compound, space group, system, theory, remark, result
V6O13, C2/m, "(1 0 0) surface, top layer a half-occupied layer of O, then O and V", r²SCAN, -, local magnetic moment of the topmost V atoms 0.71 Bohr magnetons
rutile (TiO2), -, substitutional Pt on the Ti site (Pt_Ti), DD-RSH-CAM, -, PL band width W(300 K) for electron capture by the +1 state 0.69 eV
LaY3Se6, P21/m, "La vacancy hopping, ion charge: 3, path: the easiest", r2SCAN+rVV10 on a learned potential's paths, -, diffusion barrier 1.52 eV
Ba2WO3F4, Cc, O self-interstitial (O_i), r2SCAN with HSE06 band edges, -, trap level E_t − E_v (2+/+) 1.12 eV; trap depth E_c − E_t (2+/+) 4.17 eV; trap level E_t − E_v (+/0) 1.55 eV; trap depth E_c − E_t (+/0) 3.75 eV; trap level E_t − E_v (0/2-) 3.59 eV; trap depth E_c − E_t (0/2-) 1.70 eV
SnI2, C2/m, "(201) surface, ending in I over I and Sn, from the bulk band edges", HSE06, -, conduction band minimum below the vacuum level 3.78 eV
Ta2Si, I4/mcm, "interchange of one Si atom and one Ta atom, charge: 0", r²SCAN, -, total energy change on exchanging the positions of two nearby atoms 4.94 eV
HoAgSn, P63mc, "(10-10) surface, top layer a half-occupied layer of Ho, then AgSn", r²SCAN, -, change in distance of the outermost Ho atoms from the slab midplane on relaxation -0.50 Å
Cu2HfTe2S, C2/m, substitutional Nb on the Hf site (Nb_Hf), r2SCAN with HSE06 band edges, -, unpaired electron count at charge +1 0.00; unpaired electron count at charge 0 1
LaAgOTe, P4/nmm, "substitutional F on the O site (F_O), at the allowed chemical potentials that minimize its formation energy", r2SCAN with HSE06 band edges, -, formation energy with the Fermi level at midgap 0.53 eV
Sr4Bi2O, I4/mmm, "(1 0 1) surface, top layer a half-occupied layer of SrO, then Sr, from the bulk band edges", r2SCAN+rVV10, -, ionization potential 2.60 eV
CdGeAsP, Cc, "O on As's site, in the growth that favours it most", r2SCAN with HSE06 band edges, further charges may be stable, formation energy with the Fermi level at midgap 2.09 eV
Ruddlesden-Popper SrLa2Al2O7, -, H interstitial (H_i), HSE06, -, trap level E_t − E_v (+/-) 3.03 eV; trap depth E_c − E_t (+/-) 1.35 eV